Computed values

Within RPBE//rev-vdW-DF2, the reaction cyclo[C(CH2CH3)CH2CH2CH2CH]* → cyclo[C(CH2CH3)CH2CH2CHCH]* + H* on Ru(10-11) (remark: not checked against measurements) is found to have an energy change of the surface reaction, each species adsorbed on its own of -0.47 eV.